DFT results

[HSE] wurtzite ZnO, silver substituting for zinc paired with hydrogen at an interstitial site, charge +1, spin 1/2, about Cs symmetry, nucleus: H with 1 O at 0.97 Å and 1 Ag at 2.05 Å, part of the defect, 2.05 Å from the atom with the most spin (remark: sensitive to the k-mesh): principal ¹H hyperfine value (smallest in size) = -0.75 MHz, principal ¹H hyperfine value (middle in size) = -2.64 MHz, principal ¹H hyperfine value (largest in size) = 6.55 MHz